Simulation summary

TiNbSi [P-62m] by r²SCAN -> ⟨q_Bader⟩(Ti) 1.16 e, ⟨q_Bader⟩(Nb) 0.60 e, ⟨q_Bader⟩(Si) -1.76 e
CaLa2Pd3 [P4/mmm] by r²SCAN -> ⟨q_Bader⟩(Ca) 1.35 e, ⟨q_Bader⟩(La) 1.39 e, ⟨q_Bader⟩(Pd) -1.38 e
Ac₂MnSnO₆ [C2/m] by r²SCAN+U -> ⟨q_Bader⟩(Mn) 1.53 e, ⟨q_Bader⟩(Ac) 2.28 e, ⟨q_Bader⟩(Sn) 2.50 e, ⟨q_Bader⟩(O) -1.43 e
cubic tin telluride by r²SCAN+rVV10 -> ⟨q_Bader⟩(Sn) 0.69 e, ⟨q_Bader⟩(Te) -0.69 e
Ba₆Ge₂NF [P2₁/c] by r²SCAN+rVV10 -> ⟨q_Bader⟩(Ba) 1.17 e, ⟨q_Bader⟩(Ge) -2.15 e, ⟨q_Bader⟩(N) -1.85 e, ⟨q_Bader⟩(F) -0.90 e
Ca₂Pd₄SnSb₃ [P4̄m2] by r²SCAN -> ⟨q_Bader⟩(Ca) 1.46 e, ⟨q_Bader⟩(Pd) -0.73 e, ⟨q_Bader⟩(Sn) 0.31 e, ⟨q_Bader⟩(Sb) -0.10 e
Y₃Au₃Sb₄ [I4̄3d] by r²SCAN -> ⟨q_Bader⟩(Y) 1.80 e, ⟨q_Bader⟩(Au) -1.21 e, ⟨q_Bader⟩(Sb) -0.44 e
Pt₄Cu₅Ge [P1̄] by r²SCAN -> ⟨q_Bader⟩(Pt) -0.55 e, ⟨q_Bader⟩(Cu) 0.30 e, ⟨q_Bader⟩(Ge) 0.67 e
HoFe₂Ge₂ [I4/mmm] by r²SCAN -> ⟨q_Bader⟩(Ho) 1.59 e, ⟨q_Bader⟩(Fe) 0.17 e, ⟨q_Bader⟩(Ge) -0.97 e
W₈Ru [I4/mmm] by r²SCAN -> ⟨q_Bader⟩(W) 0.09 e, ⟨q_Bader⟩(Ru) -0.75 e
Sc₂InGe₂ [P4/mbm] by r²SCAN -> ⟨q_Bader⟩(Sc) 1.48 e, ⟨q_Bader⟩(In) -0.26 e, ⟨q_Bader⟩(Ge) -1.35 e
Y2AuAl [P4/mmm] by r²SCAN -> ⟨q_Bader⟩(Y) 1.56 e, ⟨q_Bader⟩(Au) -1.73 e, ⟨q_Bader⟩(Al) -1.40 e
CaYAsS [R3m] by r²SCAN -> ⟨q_Bader⟩(Ca) 1.47 e, ⟨q_Bader⟩(Y) 1.90 e, ⟨q_Bader⟩(As) -1.86 e, ⟨q_Bader⟩(S) -1.51 e
FrScF₄ [Cmcm] by r²SCAN -> ⟨q_Bader⟩(Fr) 0.95 e, ⟨q_Bader⟩(Sc) 2.26 e, ⟨q_Bader⟩(F) -0.80 e
NbVW [P4/nmm] by r²SCAN -> ⟨q_Bader⟩(Nb) 0.34 e, ⟨q_Bader⟩(V) 0.56 e, ⟨q_Bader⟩(W) -0.90 e
Sc4Pd2AgGa [R-3m] by r²SCAN -> ⟨q_Bader⟩(Sc) 1.56 e, ⟨q_Bader⟩(Pd) -1.78 e, ⟨q_Bader⟩(Ag) -1.35 e, ⟨q_Bader⟩(Ga) -1.31 e